Computed values

HSE12 predicts that Pb2CdO3 (space group I4/mmm) has a theoretical band-gap energy of 2.27 eV.